Calculated properties

Q: What does r2SCAN+rVV10 give for a polar o-phase (Pca21) HfO₂ (111) film with 8 layers of metal ions and vacuum on both sides (polar axis along c, in-plane lattice parameters relaxed, areas refer to the as-cut cell, clean surfaces) (remark: not checked against measurements)?
A: The average Bader charge on the cations of cation plane 7, counting from the surface with positive polarization charge is 2.66 e and the average Bader charge on the cations of cation plane 8, counting from the surface with positive polarization charge is 2.64 e.

Q: What does r2SCAN+rVV10 give for a polar o-phase (Pca21) ZrO₂ (011) film with 8 layers of metal ions and vacuum on both sides (polar direction c, 38 Å² surface cell with 2 H⁺ attached to the negative face and 2 OH⁻ to the positive face) (remark: not checked against measurements)?
A: The average Bader charge on the cations of cation plane 7, counting from the surface with positive polarization charge is 2.67 e and the average Bader charge on the cations of cation plane 8, counting from the surface with positive polarization charge is 2.61 e.

Task: estimate the r2SCAN+rVV10 result for a free-standing (011) film of 8 cation layers cut from polar orthorhombic (Pca21) Hf0.5Zr0.5O2 (polar axis c, Hf and Zr in alternate planes, with 2 × (OH⁻ added on the positive face and H⁺ added on the negative face) per 37 Å² cell) (remark: not checked against measurements).
Answer: average Bader charge on the cations of cation plane 7, counting from the surface with positive polarization charge 2.66 e and average Bader charge on the cations of cation plane 8, counting from the surface with positive polarization charge 2.60 e